Simulation summary

PBE0-D3(BJ)/SMD//B3LYP-D4 gives the aqueous cleavage of the Si-O bond of SiF3-OSO2OH (a cluster model of SiO2 in sulfuric acid) by HF (3 further explicit waters, etchant at 1 mol/L, an alternative to the lowest path found, associative path) (remark: this method missed its lab check) a largest free energy barrier at 25 °C measured from the reactants or any preceding minimum of 22.9 kJ mol⁻¹.
LC-ωPBE-D3(BJ)/SMD//B3LYP-D4 gives Ge–H bond oxidation in Ge(GeH3)2(OH)-H (germanium cluster model) by aqueous H2O2 (3 further explicit waters, etchant at 1 mol/L, one-step oxidation) (remark: this method missed its lab check; B3LYP-D4 and ωB97M-V disagree, so the saddle may be misplaced; ωB97M-V's barriers for Ge and SiGe are far above those from measured etch rates) a largest free energy barrier at 25 °C measured from the reactants or any preceding minimum of 176.8 kJ mol⁻¹ and a lg(k/s⁻¹) per bond from Eyring theory at 25 °C and c(etchant) = 1 mol/L of -18.2.
r²SCAN-D4/SMD//B3LYP-D4 gives the aqueous-phase Si-H cleavage reaction between HF and the Si(SiH3)F2-H cluster representing silicon (3 further explicit waters, etchant at 1 mol/L, associative path) (remark: this method missed its lab check) a largest free energy barrier at 25 °C measured from the reactants or any preceding minimum of 30.1 kJ mol⁻¹ and a lg(k/s⁻¹) per bond from Eyring theory at 25 °C and c(etchant) = 1 mol/L of 7.5.
ωB97M-V/C-PCM//B3LYP-D4 predicts that the aqueous etching reaction in which HF acts with HCl to split the Si–N bond of Si(NHSiH3)2(OH)-NHSiH3 (a model cluster for Si3N4) (3 further explicit waters, etchant at 1 mol/L, its parts already together, associative path) (remark: this method missed its lab check; ωB97M-V's Si-N barriers are far below those from measured etch rates) has a largest free energy barrier at 25 °C measured from the reactants or any preceding minimum of 44.0 kJ mol⁻¹ and a log10 of the Eyring rate constant per bond (s⁻¹) at 25 °C and 1 M preassociated etchant of 5.1.
DLPNO-CCSD(T)/CBS//B3LYP-D4 plus ωB97M-V/SMD solvation gives the aqueous cleavage of the Si-B bond of SiH2(OH)-BH3⁻ (a cluster model of boron-doped silicon) by water (3 further explicit waters, in pure water, direct path with no adduct) (remark: this method missed its lab check) a largest free energy barrier at 25 °C measured from the reactants or any preceding minimum of 148.1 kJ mol⁻¹ and a log10(k_Eyring/s⁻¹) per bond at 25 °C in pure water of -13.1.
DLPNO-CCSD(T)/CBS//B3LYP-D4 plus ωB97M-V/SMD solvation gives the reaction of the OH⁻ ion with Si(GeH3)F2-H (a cluster model of SiGe) in water that breaks the Si-H bond (3 further explicit waters, etchant at 1 mol/L, an alternative to the lowest path found, associative path) (remark: this method missed its lab check; rough, as a constrained structure stands in for a saddle) a largest free energy barrier at 25 °C measured from the reactants or any preceding minimum of 90.0 kJ mol⁻¹.
r²SCAN-D4/SMD//B3LYP-D4 predicts that SnO2 etching in water (cluster Sn(OH)3-OSn(OH)3, Sn-O bond broken by 2 HF) (3 further explicit waters, etchant at 1 mol/L, its parts already together, a path on which the metal first binds the new group) (remark: this method missed its lab check; the metal has fewer neighbors than in many solids, so may react far more easily than its film; the metal may hold too few waters; ωB97M-V's barriers on metals are below measured ones; forms with a further bridge, which can be much lower, were left out) has a largest free energy barrier at 25 °C measured from the reactants or any preceding minimum of 67.0 kJ mol⁻¹ and a log10 of the Eyring rate constant per bond (s⁻¹) at 25 °C and 1 M preassociated etchant of 1.1.
ωB97M-V/C-PCM//B3LYP-D4 gives water-induced Si–Ge bond scission in aqueous SiH(GeH3)2-GeH3 (a molecular model of SiGe) (3 further explicit waters, in pure water, associative path) (remark: this method missed its lab check; ωB97M-V's barriers for Ge and SiGe are far above those from measured etch rates) a largest free energy barrier at 25 °C measured from the reactants or any preceding minimum of 132.9 kJ mol⁻¹ and a log10(k_Eyring/s⁻¹) per bond at 25 °C in pure water of -10.5.
PBE0-D3(BJ)/SMD//B3LYP-D4 predicts that water-induced Si–Br bond scission in the SiH(SiH3)2–Br cluster model of post-halogen-etch Si in aqueous media (3 further explicit waters, in pure water, associative path) (remark: this method missed its lab check; rough, as its top isn't a saddle) has a largest free energy barrier at 25 °C measured from the reactants or any preceding minimum of 23.3 kJ mol⁻¹ and a log10(k_Eyring/s⁻¹) per bond at 25 °C in pure water of 8.7.
r²SCAN-D4/SMD//B3LYP-D4 gives the Si–N bond-breaking reaction between HF and Si(NH2)3-NH2 (silicon nitride in the cluster approximation) under aqueous conditions (3 further explicit waters, etchant at 1 mol/L, associative path) (remark: this method missed its lab check; ωB97M-V's Si-N barriers are far below those from measured etch rates) a largest free energy barrier at 25 °C measured from the reactants or any preceding minimum of 20.8 kJ mol⁻¹ and a lg(k/s⁻¹) per bond from Eyring theory at 25 °C and c(etchant) = 1 mol/L of 9.2.
LC-ωPBE-D3(BJ)/SMD//B3LYP-D4 gives the aqueous cleavage of the Si-O bond of Si(CH3)(OH)2-OSiH3 (a cluster model of a low-k organosilicate) by HF with HCl (3 further explicit waters, etchant at 1 mol/L, its parts already together, associative path) (remark: this method missed its lab check) a largest free energy barrier at 25 °C measured from the reactants or any preceding minimum of 63.7 kJ mol⁻¹ and a log10 of the Eyring rate constant per bond (s⁻¹) at 25 °C and 1 M preassociated etchant of 1.6.
r²SCAN-D4/SMD//B3LYP-D4 gives the reaction of the HF2⁻ ion with GeH(SiH3)2-H (a cluster model of SiGe) in water that breaks the Ge-H bond (3 further explicit waters, etchant at 1 mol/L, direct path with no adduct) (remark: this method missed its lab check; ωB97M-V's barriers for Ge and SiGe are far above those from measured etch rates) a largest free energy barrier at 25 °C measured from the reactants or any preceding minimum of 122.7 kJ mol⁻¹ and a lg(k/s⁻¹) per bond from Eyring theory at 25 °C and c(etchant) = 1 mol/L of -8.7.
ωB97M-V/C-PCM//B3LYP-D4 predicts that the aqueous cleavage of the Si-H bond of Si(OSiH3)3-H (a cluster model of silicon's native oxide) by NH2O⁻ (3 further explicit waters, etchant at 1 mol/L, associative path) (remark: this method missed its lab check) has a largest free energy barrier at 25 °C measured from the reactants or any preceding minimum of 56.4 kJ mol⁻¹ and a lg(k/s⁻¹) per bond from Eyring theory at 25 °C and c(etchant) = 1 mol/L of 2.9.
ωB97M-V/SMD//B3LYP-D4 predicts that the aqueous cleavage of the Si-H bond of Si(AsH2)(SiH3)(OH)-H (a cluster model of silicon with arsenic) by HF (3 further explicit waters, etchant at 1 mol/L, associative path) (remark: this method missed its lab check) has a largest free energy barrier at 25 °C measured from the reactants or any preceding minimum of 67.0 kJ mol⁻¹, a lg(k/s⁻¹) per bond from Eyring theory at 25 °C and c(etchant) = 1 mol/L of 1.1 and a log k_2 (Eyring, per bond, k_2 in M⁻¹ s⁻¹, 25 °C, infinite dilution) of 1.1.
ωB97M-V/C-PCM//B3LYP-D4 gives the aqueous cleavage of the Zr-O bond of Zr(OH)3-OZr(OH)3 (a cluster model of ZrO2) by H2SO4 (3 further explicit waters, etchant at 1 mol/L, its parts already together, an alternative to the lowest path found, a path on which the metal first binds the new group) (remark: this method missed its lab check; the metal has fewer neighbors than in many solids, so may react far more easily than its film; the metal may hold too few waters; ωB97M-V's barriers on metals are below measured ones; forms with a further bridge, which can be much lower, were left out) a largest free energy barrier at 25 °C measured from the reactants or any preceding minimum of 77.3 kJ mol⁻¹.
LC-ωPBE-D3(BJ)/SMD//B3LYP-D4 predicts that aqueous-phase H3PO4 attack cleaving the B–O linkage of a B(OH)F-OSi(OH)3 cluster representing borosilicate glass (3 further explicit waters, etchant at 1 mol/L, associative path) (remark: this method missed its lab check) has a largest free energy barrier at 25 °C measured from the reactants or any preceding minimum of 52.6 kJ mol⁻¹ and a lg(k/s⁻¹) per bond from Eyring theory at 25 °C and c(etchant) = 1 mol/L of 3.6.
ωB97M-V/SMD//B3LYP-D4 gives the rupture of the Si–N linkage of Si(NH2)2F-NHSiH3, a molecular model of silicon nitride, by HF together with acetic acid in aqueous medium (3 further explicit waters, etchant at 1 mol/L, its parts already together, associative path) (remark: this method missed its lab check; probably overstates the barrier, as another protonated group would leave first; ωB97M-V's Si-N barriers are far below those from measured etch rates) an overall free-energy barrier ΔG‡ (25 °C, largest climb from the reactants or any earlier minimum, even an off-pathway one) of 50.5 kJ mol⁻¹ and a log10 of the Eyring rate constant per bond (s⁻¹) at 25 °C and 1 M preassociated etchant of 4.0.
ωB97M-V/SMD//B3LYP-D4 gives Ge-Sn bond breaking by HF(aq) in GeSn modeled as a GeH2(OH)-SnH3 cluster (3 further explicit waters, etchant at 1 mol/L, associative path) (remark: this method missed its lab check) a largest free energy barrier at 25 °C measured from the reactants or any preceding minimum of 114.6 kJ mol⁻¹, a lg(k/s⁻¹) per bond from Eyring theory at 25 °C and c(etchant) = 1 mol/L of -7.3 and a log k_2 (Eyring, per bond, k_2 in M⁻¹ s⁻¹, 25 °C, infinite dilution) of -7.3.
ωB97M-V/C-PCM//B3LYP-D4 predicts that the aqueous cleavage of the Si-C bond of Si(OH)3-CH3 (a cluster model of a low-k organosilicate) by water (helped by NH3) (3 further explicit waters, etchant at 1 mol/L, associative path) (remark: this method missed its lab check) has a largest free energy barrier at 25 °C measured from the reactants or any preceding minimum of 160.6 kJ mol⁻¹ and a lg(k/s⁻¹) per bond from Eyring theory at 25 °C and c(etchant) = 1 mol/L of -15.3.
ωB97M-V/C-PCM//B3LYP-D4 predicts that the aqueous cleavage of the Si-N bond of SiH-NH at a corner of the cage Si4(NH)6, whose other corners bear H (a cluster model of silicon nitride) by F⁻ (3 further explicit waters, etchant at 1 mol/L, associative path) (remark: this method missed its lab check; ωB97M-V's Si-N barriers are far below those from measured etch rates) has a largest free energy barrier at 25 °C measured from the reactants or any preceding minimum of 55.5 kJ mol⁻¹ and a lg(k/s⁻¹) per bond from Eyring theory at 25 °C and c(etchant) = 1 mol/L of 3.1.
ωB97M-V/SMD//B3LYP-D4 predicts that the splitting of the silicon model compound SiH2(OH)-SiF3 at the Si-Si bond by the HF2⁻ anion in water (3 further explicit waters, etchant at 1 mol/L, an alternative to the lowest path found, associative path) (remark: this method missed its lab check) has a largest free energy barrier at 25 °C measured from the reactants or any preceding minimum of 26.7 kJ mol⁻¹.
r²SCAN-D4/SMD//B3LYP-D4 gives Ge-Te bond oxidation in an aqueous medium with Br2 as the oxidizing agent (GeTe represented by a GeH2(OH)-TeGeH3 cluster) (3 further explicit waters, etchant at 1 mol/L, multistep oxidation) (remark: this method missed its lab check; rough, as its top isn't a saddle) a largest free energy barrier at 25 °C measured from the reactants or any preceding minimum of 29.6 kJ mol⁻¹ and a lg(k/s⁻¹) per bond from Eyring theory at 25 °C and c(etchant) = 1 mol/L of 7.6.
ωB97M-V/C-PCM//B3LYP-D4 predicts that the aqueous oxidation of the Si-Si bond of SiH2(OH)-Si(SiH3)(GeH3)2 (a cluster model of SiGe) by peracetic acid (3 further explicit waters, etchant at 1 mol/L, multistep oxidation) (remark: this method missed its lab check) has a largest free energy barrier at 25 °C measured from the reactants or any preceding minimum of 101.9 kJ mol⁻¹ and a lg(k/s⁻¹) per bond from Eyring theory at 25 °C and c(etchant) = 1 mol/L of -5.1.
PBE0-D3(BJ)/SMD//B3LYP-D4 predicts that the aqueous cleavage of the Si-O bond of Si(OH)F2-OSiH3 (a cluster model of SiO2) by H3PO4 with H3O⁺ (3 further explicit waters, etchant at 1 mol/L, its parts already together, associative path) (remark: this method missed its lab check) has a largest free energy barrier at 25 °C measured from the reactants or any preceding minimum of 55.0 kJ mol⁻¹ and a log10 of the Eyring rate constant per bond (s⁻¹) at 25 °C and 1 M preassociated etchant of 3.2.
PBE0-D3(BJ)/SMD//B3LYP-D4 gives cleavage of the Si–C bond in Si(OSiH3)(OH)2-CH3, a molecular model of low-k organosilicate glass, by aqueous HF (3 further explicit waters, etchant at 1 mol/L, associative path) (remark: this method missed its lab check) a largest free energy barrier at 25 °C measured from the reactants or any preceding minimum of 161.4 kJ mol⁻¹ and a lg(k/s⁻¹) per bond from Eyring theory at 25 °C and c(etchant) = 1 mol/L of -15.5.
LC-ωPBE-D3(BJ)/SMD//B3LYP-D4 gives the aqueous cleavage of the Si-N bond of Si(NH2)2(OH)-NHSiH3 (a cluster model of silicon nitride) by water (helped by ethylenediamine) (3 further explicit waters, etchant at 1 mol/L, an alternative to the lowest path found, associative path) (remark: this method missed its lab check; ωB97M-V's Si-N barriers are far below those from measured etch rates) a largest free energy barrier at 25 °C measured from the reactants or any preceding minimum of 59.9 kJ mol⁻¹.
r²SCAN-D4/SMD//B3LYP-D4 predicts that the aqueous cleavage of the Si-O bond of SiF3-OSO2OH (a cluster model of SiO2 in sulfuric acid) by HF2⁻ (3 further explicit waters, etchant at 1 mol/L, an alternative to the lowest path found, associative path) (remark: this method missed its lab check; rough, as a constrained structure stands in for a saddle) has a largest free energy barrier at 25 °C measured from the reactants or any preceding minimum of 20.1 kJ mol⁻¹.
PBE0-D3(BJ)/SMD//B3LYP-D4 predicts that the aqueous-phase reaction of F⁻ with Si(OH)2F-SiH3 (Si cluster model) that breaks the Si-Si bond (3 further explicit waters, etchant at 1 mol/L, associative path) (remark: this method missed its lab check) has a largest free energy barrier at 25 °C measured from the reactants or any preceding minimum of 54.3 kJ mol⁻¹ and a lg(k/s⁻¹) per bond from Eyring theory at 25 °C and c(etchant) = 1 mol/L of 3.3.
LC-ωPBE-D3(BJ)/SMD//B3LYP-D4 gives the aqueous cleavage of the Si-O bond of Si(CH3)2(OSi(CH3)3)-OSi(CH3)3 by acid hydrolysis with H3O⁺ (3 further explicit waters, etchant at 1 mol/L, direct path with no adduct) (remark: this method missed its lab check; the vibrations don't confirm a saddle; probably too high, as the hydronium must stay beside the bond) a largest free energy barrier at 25 °C measured from the reactants or any preceding minimum of 91.2 kJ mol⁻¹ and a lg(k/s⁻¹) per bond from Eyring theory at 25 °C and c(etchant) = 1 mol/L of -3.2.
DLPNO-CCSD(T)/CBS//B3LYP-D4 plus ωB97M-V/SMD solvation predicts that the aqueous cleavage of the Si-Si bond of Si(OH)3-SiH3 (a cluster model of silicon) by OH⁻ (4 further explicit waters, etchant at 1 mol/L, associative path) (remark: this method missed its lab check) has a largest free energy barrier at 25 °C measured from the reactants or any preceding minimum of 59.1 kJ mol⁻¹ and a lg(k/s⁻¹) per bond from Eyring theory at 25 °C and c(etchant) = 1 mol/L of 2.4.
ωB97M-V/SMD//B3LYP-D4 gives the aqueous cleavage of the Si-O bond of Si(OH)3-OB(OH)3⁻ (a cluster model of borosilicate glass) by F⁻ (3 further explicit waters, etchant at 1 mol/L, associative path) (remark: this method missed its lab check; continuum solvation is poor at so high a charge) a largest free energy barrier at 25 °C measured from the reactants or any preceding minimum of 81.0 kJ mol⁻¹, a lg(k/s⁻¹) per bond from Eyring theory at 25 °C and c(etchant) = 1 mol/L of -1.4 and a log k_2 (Eyring, per bond, k_2 in M⁻¹ s⁻¹, 25 °C, infinite dilution) of -1.4.
ωB97M-V/C-PCM//B3LYP-D4 gives In-N bond breaking by HBr(aq) in InN modeled as an InCl2(H2O)-NH2 cluster (3 further explicit waters, etchant at 1 mol/L, its parts already together, a path on which the metal first binds the new group) (remark: this method missed its lab check; the metal has fewer neighbors than in many solids, so may react far more easily than its film; the metal may hold too few waters; ωB97M-V's barriers on metals are below measured ones) a largest free energy barrier at 25 °C measured from the reactants or any preceding minimum of 53.0 kJ mol⁻¹ and a log10 of the Eyring rate constant per bond (s⁻¹) at 25 °C and 1 M preassociated etchant of 3.5.